First-principles data

crystal & symmetry & theory & remark & hole mass (harmonic mean over directions) [m_e] \\
\hline
Sr$_{2}$ZrTiO$_{6}$ (strontium zirconium titanium oxide) & Pmm2 & GGA-PBEsol & doubtful & 1.430 \\